When Co2Ni2Ir5 (C2/m, No. 12) is calculated with r2SCAN meta-GGA, the calculated Eg is 0.00 eV.